Calculated properties

[PBE] trigonal In2AlP2As (P3m1, no. 156), V_{In}^{0} (next to 1 As and 3 P), periodic cell with 24 atoms (remark: doubtful): net magnetic moment of the simulation cell (spin only) = 0.326 μB, highest spin moment of any atom = 0.033 μB
[WC] orthorhombic ordered Hf0.25Zr0.5Ti0.25O2 (C222, no. 21), N_{O} (next to 1 Hf and 2 Zr), 12.5% N substitution: net magnetic moment of the simulation cell (spin only) = 1 μB, highest spin moment of any atom = 0.539 μB
[PBEsol] cubic Li3SrGaTe4 (P-43m, no. 215), Ti_{Ga}, 1 of 4 replaced (remark: doubtful: the moment doesn't fit the electron count, so bands are partly filled on this k-mesh): net magnetic moment of the simulation cell (spin only) = 0.750 μB, highest spin moment of any atom = 0.594 μB
[r²SCAN] orthorhombic SrHfO3 (Cmcm, no. 63), N_{O} (site 3 of 3), 4.17% N substitution: net magnetic moment of the simulation cell (spin only) = 1 μB, highest spin moment of any atom = 0.530 μB
[PBE+D3] rutile MgF2 (P4_2/mnm, no. 136), V_{Mg}^{0}, biaxially strained by -2.4% in the (001) plane, cell of 24 atoms: net magnetic moment of the simulation cell (spin only) = 2 μB, highest spin moment of any atom = 0.426 μB
[rVV10] rhombohedral ordered In0.5Al1.5O3 (R3, no. 146), V_{In}^{0}, periodic cell with 40 atoms: net magnetic moment of the simulation cell (spin only) = 2.999 μB, highest spin moment of any atom = 0.427 μB
[r²SCAN] trigonal ordered In0.5Al0.5P (P3m1, no. 156), V_{Al}^{0} (site 1 of 2), periodic cell with 32 atoms (remark: doubtful: the moment doesn't fit the electron count, so bands are partly filled on this k-mesh): net magnetic moment of the simulation cell (spin only) = 1.553 μB, highest spin moment of any atom = 0.236 μB
[PBE] triclinic ordered Hf0.75Ti0.25N (P-1, no. 2), vanadium on the Hf site (site 2 of 2), biaxial ε∥ = +1.5% in (010) ({110} in cubic indices), 1/12 substitution (remark: doubtful): net magnetic moment of the simulation cell (spin only) = 1.136 μB, highest spin moment of any atom = 1.206 μB
[PBE] cubic Ca3PbF8 (Pm-3m, no. 221), V_{F}^{0}, periodic cell with 24 atoms: net magnetic moment of the simulation cell (spin only) = 1 μB, highest spin moment of any atom = 0.241 μB
[optB88-vdW] beta-BiI (C2/m), Te substituting for I (site 2 of 2), 1 in 12 (remark: doubtful): net magnetic moment of the simulation cell (spin only) = 0.494 μB, highest spin moment of any atom = 0.133 μB
[PBEsol] tetragonal YSc2InN4 (P4/mmm, no. 123), C_{N} (next to 2 In and 4 Sc), 1 of 16 replaced (remark: doubtful): net magnetic moment of the simulation cell (spin only) = 0.136 μB, highest spin moment of any atom = 0.030 μB
[PBEsol] monoclinic ordered Mg0.25Zn0.75O (Cm, no. 8), N_{O} (site 1 of 4), -2.4% biaxial strain in the (11-20) plane, 1/16 doping: net magnetic moment of the simulation cell (spin only) = 1 μB, highest spin moment of any atom = 0.460 μB
[PBE] GeBi2S2Te2, As_{S} (6-fold site) in a sheet, 1 of 8 replaced (remark: doubtful: the moment doesn't fit the electron count, so bands are partly filled on this k-mesh): net magnetic moment of the simulation cell (spin only) = 0.775 μB, highest spin moment of any atom = 0.106 μB
[PBEsol] cotunnite (PbCl2), V_{Cl}^{0} (3-fold site), periodic cell with 24 atoms: net magnetic moment of the simulation cell (spin only) = 1 μB, highest spin moment of any atom = 0.170 μB
[LDA] BiSb3Se4Te2, V_{Sb}^{0} (site 3 of 3) in a sheet, periodic cell with 20 atoms (remark: doubtful): net magnetic moment of the simulation cell (spin only) = 0.000 μB, highest spin moment of any atom = 0.000 μB
[PBE] orthorhombic SrB4S7 (Pmn2_1, no. 31), As_{S} (site 4 of 4), 7.14% As substitution: net magnetic moment of the simulation cell (spin only) = 1 μB, highest spin moment of any atom = 0.288 μB
[HSE03] In2GaAlP4 (P3m1), Pb substituting for Ga, 1 in 4 (remark: doubtful: a missing or small moment may come from starting with too little spin, or none): net magnetic moment of the simulation cell (spin only) = 0.000 μB, highest spin moment of any atom = 0.000 μB
[PBE] tetragonal MnGa2S4 (I-4, no. 82), Mn_{Ga}^{0} (site 1 of 2), periodic cell with 35 atoms: net magnetic moment of the simulation cell (spin only) = 29 μB, highest spin moment of any atom = 4.116 μB
[LDA] molybdenite (MoS2) (P6_3/mmc, no. 194), Re_{Mo}, 1 of 8 replaced (remark: doubtful): net magnetic moment of the simulation cell (spin only) = 0.001 μB, highest spin moment of any atom = 0.000 μB
[PBEsol] β-Si3N4, N_{i}^{0}, periodic cell with 28 atoms: net magnetic moment of the simulation cell (spin only) = 1 μB
[SCAN] orthorhombic ScPb2NbO6 (Amm2, no. 38), N_{O} (next to 2 Sc), 16.7% N substitution: net magnetic moment of the simulation cell (spin only) = 0.982 μB, highest spin moment of any atom = 0.280 μB
[PBE] LiAgCl2 (R-3m), Co substituting for Li, 1 in 7: net magnetic moment of the simulation cell (spin only) = 2.032 μB, highest spin moment of any atom = 1.937 μB
[r²SCAN] monoclinic LaScSi2O7 (C2, no. 5), N_{O} (site 3 of 4), 14.3% N substitution: net magnetic moment of the simulation cell (spin only) = 1 μB
[revTPSS] monoclinic Ba2SrTi3O9 (Pm, no. 6), V_{Ba}^{0}, periodic cell with 30 atoms (remark: doubtful: the moment doesn't fit the electron count, so bands are partly filled on this k-mesh): net magnetic moment of the simulation cell (spin only) = 0.556 μB, highest spin moment of any atom = 0.038 μB